Formula  Symmetry  Theory  Remark  Formation energy [eV per atom]  measured
scandium gallium aluminum selenide ScGa2AlSe6  No. 146  LDA  -  -0.82  -
zinc tin arsenide ZnSnAs2  No. 160  PET-OMat-S (machine-learned potential)  -  -0.15  ZnSnAs2 (I-42d): formation enthalpy = -58.6 kJ/mol
Ga4PAs3  No. 38  PBE  -  -0.36  -
GeSiCSn  P3m1  rev-vdW-DF2  -  0.21  -
gold tin silicide Au3Sn3Si  No. 8  WC  doubtful: it includes the strain energy of another functional's geometry  -0.11  -
Cd6TeS2Se3  No. 8  PET-OMAD-S (machine-learned potential)  -  -0.45  -
aluminum antimonide AlSb  No. 216  PW91  -  -0.22  formation enthalpy = -50.2 kJ/mol, or -0.26 eV/atom
AuCu4Al5 intermetallic  No. 8  rev-vdW-DF2  doubtful: it includes the strain energy of another functional's geometry  -0.24  -
HfGe2Si3N8  No. 5  SevenNet-0 (machine-learned potential)  -  -0.73  -
InGaO3 II  -  RPBE  doubtful: it includes the strain energy of another functional's geometry  -1.49  -
hafnium niobium zirconium oxide HfNbZr2O8  No. 121  PBEsol  -  -3.24  -
Pb3Si5C4  P3m1  PBEsol  -  0.72  -